| crystal | symmetry | functional | remark | result |
|---|---|---|---|---|
| CoGeTi | P6_3/mmc | PBEsol | - | near-Fermi-level density of states (DOS, window half-width ≈ 0.2 eV) 0.822 states/eV per atom |
| LaO4Ta | I4_1/a | PBEsol | - | lowest zone-centre optic mode frequency (negative when imaginary) 57.91 1/cm |
| HfZrAuZn | P4mm | HSE06 | doubtful: it includes the strain energy of another functional's geometry | enthalpy of formation -0.32 eV atom⁻¹ |
| Ba2CaNbSe6 | C2/m | LDA | - | near-Fermi-level density of states (DOS, window half-width ≈ 0.2 eV) 0.434 states/eV per atom |
| In3S3Sb | Cm | r2SCAN | - | volume per atom 31.1 A^3/atom |
| OPRhY | P4/nmm | PBEsol | - | elastic stiffness constant C33 144.6 GPa; elastic stiffness constant C44 39.66 GPa; ν_H 0.310; longitudinal sound speed in the polycrystalline material 5.370 km s⁻¹; shear sound speed (polycrystalline) 2.818 km s⁻¹; Debye temperature from elastic wave velocities 379.6 K |
| NaMgAuF6 | P312 | r2SCAN | - | volume per atom 13.3 A^3/atom |
| B3CLa2 | Imm2 | r2SCAN | - | volume per atom 12.9 A^3/atom |